Simulation summary

We ran r²SCAN+rVV10 on rescaled rev-vdW-DF2 geometries on Nb in place of one Ti atom 2.2 Å below the Ti(0001) surface (remark: the same calculation in rev-vdW-DF2 missed its lab check on pure metals; magnetic, but relaxed without spin; reference state: magnetic, but relaxed without spin) and found that its segregation energy E$_{seg}$ with respect to the same type of site at a depth of 4.5 Å (negative if this site is favoured) is -0.01 eV. We ran rev-vdW-DF2 on Co substituting for one Ru atom at a depth of 0.3 Å in Ru(10-11) (remark: this method missed its lab check on pure metals; reference state: a lower magnetic state may have been missed) and found that its segregation energy E$_{seg}$ with respect to the same type of site at a depth of 4.4 Å (negative if this site is favoured) is -0.31 eV. When interstitial Li at the intrinsic stacking fault on (111) in AlP (F-43m) (charge +1) is calculated with PBEsol on rescaled r²SCAN geometries (VASP) (remark: not checked against measurements; uncertain by about 0.005 eV from the potential step across the fault), the minimum segregation energy over sites in the planar fault, for the side of the polar fault on which the defect has the lower energy, negative if bound to the fault is 0.058 eV and the minimum segregation energy over sites near the planar fault, for the side of the polar fault on which the defect has the lower energy, negative if bound to the fault is -0.001 eV. When C_Al at the (111) intrinsic stacking fault in aluminium nitride (AlN) (F-43m, #216) (in the q = +1 charge state) is calculated with r²SCAN (VASP) (remark: not checked against measurements; uncertain by about 0.02 eV from the potential step across the fault), the dopant segregation energy at the site closest to the fault plane, taken from the side of the polar fault with the lower dopant energy, negative values meaning segregation is favored is 0.153 eV and the minimum segregation energy over sites near the planar fault, for the side of the polar fault on which the defect has the lower energy, negative if bound to the fault is 0.010 eV. When Co on Zr's site at the coherent twin boundary through the cations on (111) in ZrN (Fm-3m) is calculated with r²SCAN (remark: not checked against measurements; the reference site may not be converged), the E$_{seg}$ at the site nearest the fault plane, negative for binding is 0.828 eV, the ΔE$_{seg}$ (most favorable site near the fault, negative = segregation favored) is 0.070 eV and the change in fault energy per 1% of sites, estimated for a dilute random solid solution is 14.6 mJ/m². When lithium on a rhenium site at an I2-type (0001) stacking fault in rhenium (Re) (P6$_3$/mmc, #194) is calculated with PBEsol on r²SCAN geometries (remark: not checked against measurements), the E$_{seg}$ at the site nearest the fault plane, negative for binding is 0.004 eV and the ΔE$_{seg}$ (most favorable site near the fault, negative = segregation favored) is -0.046 eV. When Os_Pt at the (111) CTB in platinum (Pt) (Fm-3m, #225) is calculated with r²SCAN (remark: not checked against measurements; the reference site may not be converged), the E$_{seg}$ at the site nearest the fault plane, negative for binding is -0.029 eV. When S in place of one Ti atom 1.0 Å below the Si-terminated C49-TiSi2(021) surface (axes a < c < b, S relaxes off the site) is calculated with r²SCAN+rVV10 on rescaled rev-vdW-DF2 geometries (remark: the same calculation in rev-vdW-DF2 missed its lab check on pure metals; the real surface would probably be partly covered by its own adatoms; metastable, as the impurity lies lower away from the site; reference state: metastable, as a structure with a displaced host atom lies lower), the segregation energy E$_{seg}$ with respect to the same type of site at a depth of 4.5 Å (negative if this site is favoured) is -2.07 eV.